Computed values

The band of the Si-O stretch of OH bonded to Si (mixed with the bend of OH bonded to Si; motion of the slab's own bonds; 5 modes per cell) at the reacting site before the step O-SiMe3* + MoO2Cl2 → O-MoO2Cl* + SiMe3Cl (earlier: SiMe3(NMe2) binds at O-H and loses NMe2 as HNMe2) on hydroxylated α-cristobalite SiO2(101) (single silanols, 4.9 OH/nm²) (cell area 1.6 nm²) was studied in rev-vdW-DF2 (remark: not checked against measurements), where its per-cell infrared absorption intensity for light polarized normal to the surface equals 360 km/mol.